First-principles data

InGa3As4 (P-43m) by r2SCAN+rVV10 → shear modulus of elasticity 41 GPa, E 103 GPa